Computed values

Q: What does HSE06 hybrid DFT give for Cd substituting for Sb (site 3 of 3) in Mo2Sb3 in C2/m (1 in 18) (remark: doubtful: the average over energy may be far from the value at the Fermi level itself, and can even change the other way)?
A: The density of states N(E) averaged over approximately E_F ± 0.4 eV is 0.321 states/eV per atom.

Task: estimate the r2SCAN+D3(BJ) result for a substitutional bismuth impurity at the antimony site (Bi_Sb) (next to 4 In) in In4AlAs3Sb2 in R3m, no. 160 (1 of 8 replaced).
Answer: density of states N(E) averaged over approximately E_F ± 0.4 eV 0.043 states/eV per atom

Q: What does r2SCAN meta-GGA give for Pt8Sn(110) in I4/mmm, no. 139 (slab thickness = 11.8 Å)?
A: The workfunction is 5.51 eV.

Q: What does DFT-LDA give for Ta2NbGa2(100) in P4/mbm, no. 127 (slab thickness = 13.7 Å) (remark: doubtful: it includes the strain energy of another functional's geometry)?
A: The E_surf is 3.00 J m-2.

Q: What does r2SCAN meta-GGA give for InAl2P2Sb(100) in I-4m2, no. 119 (slab thickness = 8.2 Å)?
A: The E_surf is 0.73 J m-2.

Q: What does GGA-PBEsol give for a neutral selenium monovacancy (V_Se) (site 1 of 5) in a sheet of Zr4SnSe10 (calculated in a cell of 30 atoms)?
A: The theoretical widest band gap in the vicinity of the Fermi level is 0.348 eV and the theoretical ε(lowest unoccupied) − ε(highest occupied) is 0.070 eV.

Task: estimate the HSE06 hybrid DFT result for BeZnTe2(010) in Pmc21, no. 26 (slab thickness = 21.4 Å).
Answer: E_surf 0.31 J m-2

Q: What does GGA-PBEsol give for the (001) surface of CeAgSi2 in Cmcm (4.1 Å film)?
A: The total magnetic moment per atom is 0.14 μB/atom.

Task: estimate the HSE06 hybrid DFT result for ScTiGe4(010) in Amm2, no. 38 (slab thickness = 7.5 Å).
Answer: workfunction 4.27 eV

Task: estimate the GGA-PBEsol result for Li2S(11-20) in P63/mmc, no. 194 (slab thickness = 5.8 Å).
Answer: ionization energy 5.01 eV

Task: estimate the GGA-PBEsol result for a neutral Ta-on-Ti antisite (site 2 of 3) in Ti3Ta2NbRu6 in I4mm (24-atom cell, from the pure elements).
Answer: defect formation enthalpy ΔH_f 1.11 eV

Q: What does rigid-ion Morse (force field) give for LN-type ZnSnO3?
A: The cell volume per atom is 11.0 Å^3/atom.